According to LAK ΔSCF on r2SCAN geometries, a Ga atom (with a share of the trapped electrons; neighbours O at 1.87, 1.94 and 2.11 Å; nearest metal Zn at 2.39 Å; 1.45 Å from the defect) at an O vacancy (charge 0; the missing O was bonded to 1 Ga and 2 Zn; nearest metals Ga at 1.4 Å, Zn at 1.6 Å, Zn at 2.2 Å, Ga at 3.1 Å and Ga at 3.5 Å) in amorphous gallium zinc oxide with an atomic Ga:Zn ratio of 1:1 (remark: not checked against measurements; a learned potential made the glass) has a Ga 2p XPS binding energy shift vs. the mean over Ga atoms in the defect-free film of -0.31 eV.